Computed values

r²SCAN+D3(BJ)-ATM predicts that the (10-10) surface of GaAl2P3 [P31m] (17.3 Å film) has a γ_surf of 1.00 J m⁻².